## LiCuMg2N2 (R3m)
r²SCAN results
density: 3.76 g/cm³
energy above competing phases: 218 meV/atom
cohesive energy: 3.51 eV/atom
states at Fermi level: 0.03 per eV per atom

## Ac3Ir (No. 12)
r²SCAN results
energy of formation: -0.49 eV per atom

## ZnSi2C4 (No. 166)
r²SCAN results
energy of formation: 0.79 eV per atom

## LiB6C (No. 38)
G0W0 from r2SCAN results
least direct gap by G0W0 from r2SCAN: 2.75 eV
excess of the least direct gap over the band gap by G0W0 from r2SCAN: 0.40 eV

## cubic Laves phase ScAl2
PBEsol results
net moment: 0.00 μB per atom

## Ca2ZrSi3O10 (No. 2)
r²SCAN results
net moment: 0.00 μB per atom

## KNi2In9 (No. 191)
r²SCAN results
mean absorption of a small sphere in water from 700 to 1350 nm: 3.0 μm² per μm³
mean absorption of a small sphere in water from 400 to 700 nm: 11.7 μm² per μm³

## stannite Cu2HgSiTe4 (I-42m)
HSE06 results
theoretical least direct gap: 0.88 eV

## Tl3In2F7 (No. 1)
optB86b-vdW results
energy of formation: -2.07 eV per atom

## CsYSe4 (No. 125)
r2SCAN+rVV10 results
density: 5.10 g/cm³
energy above competing phases: -13 meV/atom
cohesive energy: 4.04 eV/atom

## Ni3In2Se2 (R-3m)
PBEsol results
product of λ and the phonons' mean square energy: 93 meV²
logarithmic mean energy of the phonons that couple: 13.0 meV

## Mg3Ti5C2O4 (P3m1)
r²SCAN results
energy of formation: -1.99 eV per atom

## titanium aluminum carbide 312 MAX phase
PBEsol results
product of λ and the phonons' mean square energy: 410 meV²
logarithmic mean energy of the phonons that couple: 36.9 meV

## γ-gallium selenide (No. 160)
r2SCAN+D4 results
holes' least distance to the next band, among the states near their edge: 1.20 eV
hole mass in the lightest direction: 0.16 mₑ
hole mass in the heaviest direction: 1.67 mₑ
holes' distance to the next band at their edge: 1.29 eV
distance from the electrons' edge to the other spin's: 0.00 eV
distance from the holes' edge to the other spin's: 0.00 eV
experiment: GaSe (phase not stated): hole mass 0.5 m_e (density-of-states, approximate value, p-type, Hall constant)

## Ge2SiO4(BO3) (No. 1)
r2SCAN+rVV10 results
energy above competing phases: 129 meV/atom

## Pt5AlP (No. 123)
PBEsol results
resistivity at 300 K: 19.7 μΩ cm

## SrPtSb-type BaPtAs
r²SCAN results
share of sunlight that a flat surface absorbs: 51 %
plasmonic quality −ε1/ε2 at 633 nm: 0.73
reflectance at 633 nm: 58 %
transmittance of daylight through a film 10 nm thick: 57 %

## Ca2CdBiAs (Cmc21)
HSE06 results
net moment: 0.00 μB per atom

## HfTaNb4 (No. 164), pair: Hf Nb
a learned potential results
cost of the cheapest exchange of two atoms by a learned potential, in cells that it relaxed and DFT didn't: -0.03 eV
height of the lowest other order in the smallest cells, or in any if it lies clearly below the crystal, by a learned potential, in cells that it relaxed and DFT didn't: -5 meV per atom

## Na3H3TeSe2 (No. 156)
r2SCAN+rVV10 results
net moment: 0.00 μB per atom

## LiTb2CdPb2 (P3m1)
PBEsol, Reuss's bound at 300 K results
Reuss bulk modulus at 300 K by PBEsol: 53.8 GPa

## Lu(SeO3)F (No. 11)
r²SCAN results
net moment: 0.00 μB per atom

## ZrRhBi (No. 216)
HSE06 results
theoretical least direct gap: 1.72 eV

## K2SeS2 (No. 36), wavelength: 1550
crystal optics for second-harmonic generation (r2SCAN+rVV10's bands, shifted to HSE06's gap) results
walk-off of the best phase-matched direction at 1550 nm: 11.9 degrees
birefringence at 1550 nm: 0.521
shortest phase-matched harmonic: 655 nm